Computed values

Q: What does r2SCAN+rVV10 give for the reaction Mo(CO)6 → Mo(CO)5* + CO* at a full inhibitor layer of acetic acid (bound by AcOH → C2H3O* + O* + ½ H2; 3.9 per nm²) on bare Mo(110) surface (simulation cell cross-section 1.54 nm²) (remark: not checked against measurements; from a constrained structure, not a true saddle; other bonds change too)?
A: The apparent activation energy relative to the separated reactants is 0.52 eV, the activation barrier relative to the adsorbed state is 1.10 eV and the shift of the transition-state energy by the inhibitor, inhibited less uninhibited surface, each at its best site is 5.83 eV.

Task: estimate the rev-vdW-DF2//r2SCAN+rVV10 result for the reaction HfCl4 → HfCl4* (between the inhibitors) at a full inhibitor layer of pinacolborane (bound by HBpin + H* → BC6H12O2* + H2; 3.3 per nm²), less one molecule per cell, on amorphous HfO2 with 6.7 OH per nm² (1.19 nm² cell) (remark: not checked against measurements; one patch of a glass that a learned potential made; the top may be a constrained point on the way into the layer).
Answer: apparent activation energy relative to the separated reactants -0.25 eV and activation barrier relative to the adsorbed state 0.27 eV